Relaxed structures from a DFT study of Mg on B's site next to Mg on B's site in BN (F-43m)

They can include metastable forms, forms that only their symmetry keeps from distorting, and reference structures, such as a clean host or a free molecule. Many lattices were held, and may come from another functional. Learned potentials proposed many of the starting structures, and made any amorphous part.

A supercell with the defect (106 B, 2 Mg and 108 N atoms, charge -1, net moment 1 μB), relaxed in HSE06:
216
Lattice="0 10.8294 0 -10.8294 0 0 0 0 10.8294" pbc="T T T"
B -10.782 0.028 0.036
B -7.192 0.028 0.021
B -9.013 1.82 0.011
B -5.407 1.813 0.003
B -3.617 3.602 0.003
B -0.011 3.594 0.011
B -9.072 5.386 0.036
B -1.832 5.387 0.021
B -3.625 7.208 0.011
B -7.191 7.267 0.036
B -5.399 9.036 0.011
B -1.833 8.977 0.036
B -0.08 7.14 0.078
B -8.944 9.105 0.078
N -9.918 0.944 0.945
N -6.298 0.921 0.915
N -2.703 0.899 0.903
N -8.114 2.717 0.911
N -4.512 2.707 0.906
N -0.91 2.698 0.911
N -9.935 4.471 0.945
N -6.321 4.516 0.903
N -2.726 4.494 0.915
N -8.128 6.324 0.908
N -4.522 6.309 0.911
N -9.927 8.122 0.92
N -6.276 8.131 0.945
N -2.748 8.113 0.946
N -4.503 9.935 0.911
N -0.896 9.921 0.908
N -0.953 6.266 0.987
N -8.071 9.978 0.987
B -9.006 0.028 1.836
B -5.404 0.008 1.811
B -10.826 1.816 1.822
B -7.211 1.816 1.811
B -3.608 1.803 1.804
B -9.027 3.599 1.822
B -5.417 3.612 1.804
B -1.813 3.599 1.81
B -7.225 5.42 1.802
B -3.621 5.407 1.81
B -0.018 5.387 1.836
B -9.028 7.224 1.806
B -5.404 7.223 1.822
B -1.832 7.201 1.836
B -10.825 9.021 1.806
B -7.192 9.043 1.836
B -3.62 9.022 1.822
B -1.8 10.824 1.802
N -8.11 0.923 2.725
N -4.507 0.907 2.709
N -0.904 0.904 2.71
N -9.927 2.707 2.724
N -6.312 2.712 2.709
N -2.712 2.703 2.709
N -8.12 4.51 2.71
N -4.517 4.508 2.709
N -0.914 4.492 2.725
N -9.93 6.309 2.715
N -6.315 6.315 2.71
N -2.728 6.305 2.725
N -8.114 8.126 2.715
N -4.512 8.122 2.724
N -0.91 8.118 2.715
N -9.923 9.935 2.714
N -6.296 9.939 2.725
N -2.709 9.929 2.71
B -7.209 0.011 3.613
B -3.61 0.003 3.608
B 0 0.005 3.605
B -9.02 1.812 3.612
B -5.412 1.808 3.61
B -1.807 1.805 3.608
B -7.217 3.61 3.608
B -3.613 3.607 3.61
B -0.004 3.603 3.612
B -9.024 5.41 3.605
B -5.414 5.412 3.608
B -1.815 5.404 3.613
B -7.214 7.22 3.605
B -3.616 7.215 3.612
B -0.005 7.215 3.606
B -9.02 9.029 3.606
B -5.408 9.029 3.612
B -1.81 9.024 3.605
N -9.925 0.916 4.501
N -6.311 0.908 4.514
N -2.713 0.908 4.505
N -8.117 2.703 4.507
N -4.512 2.707 4.51
N -0.907 2.711 4.507
N -9.928 4.499 4.501
N -6.311 4.507 4.505
N -2.713 4.507 4.514
N -8.115 6.31 4.5
N -4.508 6.313 4.507
N -0.912 6.307 4.503
N -9.927 8.122 4.503
N -6.304 8.124 4.501
N -2.72 8.121 4.501
N -8.112 9.937 4.503
N -4.516 9.932 4.507
N -0.91 9.934 4.5
B -9.02 0.021 5.392
B -5.413 0.004 5.413
B -1.815 0.01 5.399
B -7.216 1.806 5.413
B -3.612 1.807 5.411
B -0.003 1.82 5.4
B -9.021 3.595 5.4
B -5.412 3.608 5.412
B -1.809 3.609 5.413
B -7.21 5.405 5.399
B -3.611 5.411 5.413
B -0.004 5.394 5.392
B -9.016 7.211 5.388
B -5.4 7.216 5.4
B -1.826 7.216 5.392
B -7.198 9.028 5.392
B -3.624 9.028 5.4
B -0.009 9.033 5.388
N -8.118 0.908 6.313
N -4.516 0.908 6.311
N -0.909 0.939 6.278
N -9.927 2.707 6.312
N -6.312 2.704 6.311
N -2.713 2.711 6.311
N -8.115 4.476 6.278
N -4.508 4.507 6.311
N -0.906 4.507 6.313
N -9.924 6.278 6.263
N -6.281 6.311 6.278
N -2.712 6.313 6.313
N -8.082 8.119 6.263
N -4.512 8.122 6.312
N -0.942 8.125 6.263
N -6.312 9.931 6.313
N -2.743 9.934 6.278
N -9.93 9.967 6.263
B -0.027 7.192 7.116
B -8.997 9.052 7.116
B -7.216 0.003 7.222
B -3.619 0.006 7.209
B -0.025 0.035 7.177
B -9.024 1.805 7.22
B -5.413 1.806 7.216
B -1.811 1.815 7.209
B -7.213 3.6 7.209
B -3.611 3.608 7.217
B 0 3.61 7.22
B -8.999 5.38 7.177
B -5.405 5.409 7.209
B -1.808 5.412 7.222
B -7.184 7.194 7.177
B -3.61 7.22 7.22
B -5.414 9.025 7.22
B -1.84 9.05 7.177
N -9.927 8.123 7.75
N -7.991 6.186 7.951
N -1.034 10.058 7.95
N -9.927 0.906 8.122
N -6.309 0.911 8.12
N -2.732 0.928 8.113
N -8.117 2.71 8.118
N -4.512 2.707 8.118
N -0.907 2.705 8.118
N -9.927 4.509 8.122
N -6.292 4.487 8.113
N -2.715 4.504 8.12
N -4.515 6.313 8.119
N -0.907 6.313 8.121
N -6.314 8.122 8.122
N -2.71 8.122 8.122
N -8.117 9.932 8.121
N -4.509 9.932 8.118
B -5.397 0.017 9.028
B -1.822 0.017 8.991
B -10.827 1.802 9.023
B -7.203 1.823 9.028
B -3.616 1.811 9.022
B -9.026 3.613 9.023
B -5.408 3.603 9.022
B -1.821 3.592 9.028
B -7.202 5.398 8.991
B -3.627 5.398 9.028
B -5.417 7.221 9.023
B -3.607 9.023 9.023
B -8.987 0.033 9.062
B -0.037 5.382 9.062
Mg -9.011 7.207 9.086
B -1.837 7.182 9.062
Mg -0.014 9.038 9.087
B -7.187 9.062 9.062
N -8.078 0.946 9.934
N -4.501 0.913 9.928
N -0.894 0.898 9.923
N -9.927 2.707 9.931
N -6.307 2.718 9.928
N -2.717 2.697 9.928
N -8.13 4.516 9.923
N -4.523 4.502 9.928
N -0.946 4.469 9.934
N -6.321 6.325 9.923
N -2.751 6.273 9.934
N -4.512 8.122 9.931
N -2.703 9.919 9.923
N -6.273 9.971 9.934
N -10.103 6.16 10.092
N -1.059 7.946 10.092
N -7.965 8.298 10.092
N -9.751 10.084 10.092
B -1.803 1.795 10.828
B -7.221 3.62 10.828
B -5.424 5.416 10.828
B -3.6 10.828 10.828
